Task: estimate the r2SCAN molecular dynamics result for the recoil ejection of SiHO from the surface of Si0.5Ge0.5(100)-(2×1) with one H on each dimer atom, then O added at 3.3 per nm² (kick along the outward surface normal applied to SiHO as a unit, bridging ligands included, 1 Si-Ge, 1 Si-O and 1 O-Si surface bonds, Si 1.36 Å beneath the topmost atom, 1.22 nm² supercell, T = 0 K) (remark: not checked against measurements).
Answer: estimated residual outward kinetic energy of SiHO after escape, for a recoil energy of 11.79 eV 0.48 eV and estimated residual outward kinetic energy of SiHO after escape, for a recoil energy of 13.85 eV 2.89 eV